First-principles data

ωB97M-V/C-PCM//B3LYP-D4 predicts that the aqueous cleavage of the Si-N bond of SiF3-NHBH2 (a cluster model of SiBN) by HF with H3O⁺ (3 further explicit waters, etchant at 1 mol/L, its parts already together, associative path) (remark: this method missed its lab check; ωB97M-V's Si-N barriers are far below those from measured etch rates) has a largest free energy barrier at 25 °C measured from the reactants or any preceding minimum of 75.8 kJ/mol and a log10(k_Eyring/s⁻¹) per bond at 25 °C with 1 mol/L pre-associated etchant of -0.5.
ωB97M-V/C-PCM//B3LYP-D4 gives the oxidation of Si(OH)F2-CH2SiH3 at the Si-C bond by CH₃CO₃H in water (a cluster model of SiC or SiCO) (3 additional explicit water molecules, 1 M etchant, stepwise oxidation) (remark: this method missed its lab check; probably too high, as this functional overestimates saddles with a long O-O bond) a largest free energy barrier at 25 °C measured from the reactants or any preceding minimum of 130.8 kJ/mol and a log10 of the pseudo-first-order Eyring rate constant per bond in s⁻¹ at 25 °C and 1 mol/L etchant of -10.1.
ωB97M-V/SMD//B3LYP-D4 predicts that the aqueous cleavage of the Si-C bond of SiF3-CH2SiH3 (a cluster model of SiC or SiCO) by F⁻ with NH4⁺ (extra explicit H2O: 3, etchant: 1 mol/L, preassociated, mechanism: associative) (remark: this method missed its lab check) has an effective activation Gibbs energy at 25 °C (maximum rise above the lowest preceding minimum, reactants and off-path minima included) of 121.4 kJ/mol and a log10(k_Eyring/s⁻¹) per bond at 25 °C with 1 mol/L pre-associated etchant of -8.5.
ωB97M-V/C-PCM//B3LYP-D4 predicts that the aqueous cleavage of the Si-N bond of Si(NH2)2(OH)-NHSiH3 (a cluster model of silicon nitride) by H3PO4 (1 further explicit water, etchant at 1 mol/L, associative path) (remark: this method missed its lab check; probably overstates the barrier, as another protonated group would leave first; ωB97M-V's Si-N barriers are far below those from measured etch rates) has a largest free energy barrier at 25 °C measured from the reactants or any preceding minimum of 32.0 kJ/mol and a log10 of the pseudo-first-order Eyring rate constant per bond in s⁻¹ at 25 °C and 1 mol/L etchant of 7.2.
ωB97M-V/SMD//B3LYP-D4 predicts that Zn-S bond oxidation in an aqueous medium with H2O2 as the oxidizing agent (ZnS represented by a Zn(OH)(H2O)2-SH cluster) (3 additional explicit water molecules, 1 M etchant, stepwise oxidation, alternative to the lowest pathway found) (remark: this method missed its lab check; probably too high, as this functional overestimates saddles with a long O-O bond; the metal has fewer neighbors than in many solids, so may react far more easily than its film; the metal may hold too few waters; ωB97M-V's barriers on metals are below measured ones) has a largest free energy barrier at 25 °C measured from the reactants or any preceding minimum of 128.7 kJ/mol.
PBE0-D3(BJ)/SMD//B3LYP-D4 gives In-Sb bond breaking by HF(aq) in InSb modeled as an InCl2(H2O)-SbH2 cluster (1 M etchant, 3 extra explicit solvent waters, competing path to the lowest found, bond from metal to incoming group forms first) (remark: this method missed its lab check; the vibrations don't confirm a saddle; the metal has fewer neighbors than in many solids, so may react far more easily than its film; the metal may hold too few waters; ωB97M-V's barriers on metals are below measured ones) a largest free energy barrier at 25 °C measured from the reactants or any preceding minimum of 113.9 kJ/mol.
r2SCAN-D4/SMD//B3LYP-D4 gives the oxidation of Si(OH)2F-CH2SiH3 at the Si-C bond by CH₃CO₃H in water (a cluster model of SiC or SiCO) (3 additional explicit water molecules, 1 M etchant, stepwise oxidation, alternative to the lowest pathway found) (remark: this method missed its lab check) a largest free energy barrier at 25 °C measured from the reactants or any preceding minimum of 91.9 kJ/mol.
DLPNO-CCSD(T)/CBS//B3LYP-D4 plus ωB97M-V/SMD solvation gives neutral hydrolysis in water of the Si–C linkage in Si(OH)3–CH2F (cluster model of a low-k film as made or after plasma exposure) (3 additional explicit water molecules, pure water, associative pathway, not the lowest one found) (remark: this method missed its lab check) a largest free energy barrier at 25 °C measured from the reactants or any preceding minimum of 189.8 kJ/mol.
LC-ωPBE-D3(BJ)/SMD//B3LYP-D4 gives Ti-O bond breaking by HF(aq) in TiO2 modeled as a Ti(OH)3-OTi(OH)3 cluster (no added explicit waters, c(etchant) = 1 mol dm⁻³, path starting with coordination of the new group to the metal) (remark: this method missed its lab check; the metal has fewer neighbors than in many solids, so may react far more easily than its film; the metal may hold too few waters; ωB97M-V's barriers on metals are below measured ones; forms with a further bridge, which can be much lower, were left out) a largest free energy barrier at 25 °C measured from the reactants or any preceding minimum of 62.4 kJ/mol and a log10 of the pseudo-first-order Eyring rate constant per bond in s⁻¹ at 25 °C and 1 mol/L etchant of 1.9.
LC-ωPBE-D3(BJ)/SMD//B3LYP-D4 gives the aqueous cleavage of the Ge-Ge bond of GeH2-Ge on an edge of a ten-atom cage cut from germanium and capped with H, as on a (100) face (a cluster model of germanium) by water (pure water, 3 explicit water molecules added, direct reaction, no adduct formed) (remark: this method missed its lab check; rough, as its top isn't a saddle; ωB97M-V's barriers for Ge and SiGe are far above those from measured etch rates) a largest free energy barrier at 25 °C measured from the reactants or any preceding minimum of 189.1 kJ/mol and a log10(k_Eyring/s⁻¹) per bond at 25 °C in pure water of -20.3.
ωB97M-V/SMD//B3LYP-D4 gives cleavage of B-O in BF2-OSi(OH)3 (cluster model for borosilicate glass) by HF alongside H3PO4, in water (extra explicit H2O: 3, etchant: 1 mol/L, preassociated, mechanism: associative) (remark: this method missed its lab check; rough, as its top isn't a saddle) a largest free energy barrier at 25 °C measured from the reactants or any preceding minimum of 81.7 kJ/mol and a log10(k_Eyring/s⁻¹) per bond at 25 °C with 1 mol/L pre-associated etchant of -1.5.
r2SCAN-D4/SMD//B3LYP-D4 gives the aqueous OH⁻ etch step that cleaves the Si-H bond of SiH2(NH2)-H (a cluster representing H-rich nitride or polysilazane) (with 3 extra explicit water molecules and 1 M etchant, via an associative route) (remark: this method missed its lab check) a largest free energy barrier at 25 °C measured from the reactants or any preceding minimum of 40.7 kJ/mol and a log10 of the pseudo-first-order Eyring rate constant per bond in s⁻¹ at 25 °C and 1 mol/L etchant of 5.7.
DLPNO-CCSD(T)/CBS//B3LYP-D4 plus ωB97M-V/SMD solvation gives the aqueous SiH2(GeH3)-GeH3 + F⁻ reaction (Si–Ge cleavage, SiGe cluster model) (with 2 extra explicit water molecules and 1 M etchant, via an associative route) (remark: this method missed its lab check; ωB97M-V's barriers for Ge and SiGe are far above those from measured etch rates) a largest free energy barrier at 25 °C measured from the reactants or any preceding minimum of 72.2 kJ/mol and a log10 of the pseudo-first-order Eyring rate constant per bond in s⁻¹ at 25 °C and 1 mol/L etchant of 0.1.
ωB97M-V/C-PCM//B3LYP-D4 gives the hydrolysis of the Si–F bond in Si(SiH3)3–F (a cluster model of halogen-etched silicon) in aqueous solution (1 M etchant, no further explicit water, direct path not via an adduct) (remark: this method missed its lab check) a largest free energy barrier at 25 °C measured from the reactants or any preceding minimum of 130.6 kJ/mol and a log10(k_Eyring/s⁻¹) per bond at 25 °C in pure water of -10.1.
r2SCAN-D4/SMD//B3LYP-D4 predicts that the aqueous cleavage of the Ge-O bond of Ge(GeH3)3-OGeH3 (a cluster model of germanium's native oxide) by HCl (3 further explicit waters, etchant at 1 mol/L, its parts already together, associative path) (remark: this method missed its lab check; rough, as its top isn't a saddle) has a largest free energy barrier at 25 °C measured from the reactants or any preceding minimum of 39.6 kJ/mol and a log10(k_Eyring/s⁻¹) per bond at 25 °C with 1 mol/L pre-associated etchant of 5.9.
LC-ωPBE-D3(BJ)/SMD//B3LYP-D4 gives acid hydrolysis of the Si–O bond in SiF3-OZr(OH)3 (zirconium silicate cluster model) with H3O⁺ in aqueous solution (with 3 extra explicit water molecules and 1 M etchant, via an associative route) (remark: this method missed its lab check; the metal has fewer neighbors than in many solids, so may react far more easily than its film; the metal may hold too few waters; forms with a further bridge, which can be much lower, were left out) a largest free energy barrier at 25 °C measured from the reactants or any preceding minimum of 51.7 kJ/mol and a log10 of the pseudo-first-order Eyring rate constant per bond in s⁻¹ at 25 °C and 1 mol/L etchant of 3.7.
LC-ωPBE-D3(BJ)/SMD//B3LYP-D4 predicts that the oxidation of the Ge–Si bond in GeH(OH)2-SiH3 (a cluster model of SiGe) by aqueous H2O2 in the presence of HF (3 additional explicit waters, 1 M preassociated etchant, alternative (not the lowest) path, multistep oxidation) (remark: this method missed its lab check; ωB97M-V's barriers for Ge and SiGe are far above those from measured etch rates) has a largest free energy barrier at 25 °C measured from the reactants or any preceding minimum of 122.2 kJ/mol.
PBE0-D3(BJ)/SMD//B3LYP-D4 gives Y-O bond breaking by HCl(aq) in Y2O3 modeled as an YCl2(H2O)-OY(OH)2(H2O) cluster (route starting with metal binding of the new group, in 1 M pre-associated etchant with 3 extra explicit solvent waters) (remark: this method missed its lab check; the metal has fewer neighbors than in many solids, so may react far more easily than its film; the metal may hold too few waters; ωB97M-V's barriers on metals are below measured ones; forms with a further bridge, which can be much lower, were left out) a largest free energy barrier at 25 °C measured from the reactants or any preceding minimum of 47.2 kJ/mol and a log10(k_Eyring/s⁻¹) per bond at 25 °C with 1 mol/L pre-associated etchant of 4.5.
ωB97M-V/C-PCM//B3LYP-D4 predicts that the combined attack of HF and H3O⁺ on a SnF3-OSn(OH)3 cluster representing SnO2 with Sn–O bond rupture in aqueous medium (route starting with metal binding of the new group, in 1 M pre-associated etchant with 3 extra explicit solvent waters) (remark: this method missed its lab check; the metal has fewer neighbors than in many solids, so may react far more easily than its film; the metal may hold too few waters; ωB97M-V's barriers on metals are below measured ones; forms with a further bridge, which can be much lower, were left out) has a largest free energy barrier at 25 °C measured from the reactants or any preceding minimum of 49.2 kJ/mol and a log10(k_Eyring/s⁻¹) per bond at 25 °C with 1 mol/L pre-associated etchant of 4.2.
r2SCAN-D4/SMD//B3LYP-D4 gives OH⁻-induced cleavage of the Si-C bond of SiF3-C2H5 in water (cluster model of an as-deposited or plasma-treated low-k film) (with 3 extra explicit water molecules and 1 M etchant, via an associative route) (remark: this method missed its lab check) a largest free energy barrier at 25 °C measured from the reactants or any preceding minimum of 124.3 kJ/mol and a log10 of the pseudo-first-order Eyring rate constant per bond in s⁻¹ at 25 °C and 1 mol/L etchant of -9.0.
r2SCAN-D4/SMD//B3LYP-D4 gives the aqueous oxidation of the Si-Si bond of Si(OH)F-Si on an edge of a ten-atom cage cut from silicon and capped with H, as on a (100) face (a cluster model of silicon) by H2O2 with F⁻ (3 further explicit waters, etchant at 1 mol/L, its parts already together, multistep oxidation) (remark: this method missed its lab check) a largest free energy barrier at 25 °C measured from the reactants or any preceding minimum of 23.5 kJ/mol and a log10(k_Eyring/s⁻¹) per bond at 25 °C with 1 mol/L pre-associated etchant of 8.7.
LC-ωPBE-D3(BJ)/SMD//B3LYP-D4 gives Ge(GeH3)2(OH)-GeH3 as a germanium cluster model, Ge-Ge bond oxidized by H2O2(aq) with NH3(aq) (alternative pathway (not the lowest found), one-step oxidation, +3 explicit H2O, 1 M etchant preassociated) (remark: this method missed its lab check; ωB97M-V's barriers for Ge and SiGe are far above those from measured etch rates) a largest free energy barrier at 25 °C measured from the reactants or any preceding minimum of 132.7 kJ/mol.
ωB97M-V/SMD//B3LYP-D4 predicts that Al-Sb bond oxidation in an aqueous medium with H2O2 as the oxidizing agent (AlSb represented by an AlCl2(H2O)-SbH2 cluster) (3 additional explicit water molecules, 1 M etchant, stepwise oxidation) (remark: this method missed its lab check; the metal has fewer neighbors than in many solids, so may react far more easily than its film; the metal may hold too few waters; ωB97M-V's barriers on metals are below measured ones) has a largest free energy barrier at 25 °C measured from the reactants or any preceding minimum of 44.1 kJ/mol and a log10 of the pseudo-first-order Eyring rate constant per bond in s⁻¹ at 25 °C and 1 mol/L etchant of 5.1.
r2SCAN-D4/SMD//B3LYP-D4 predicts that silicon cluster Si(SiH3)2F-H: Si-H cleavage by aqueous OH⁻ with N(CH3)4⁺ (3 additional explicit water molecules, 1 M preassociated etchant, alternative associative pathway, not the lowest path found) (remark: this method missed its lab check; rough, as a constrained structure stands in for a saddle) has a largest free energy barrier at 25 °C measured from the reactants or any preceding minimum of 42.3 kJ/mol.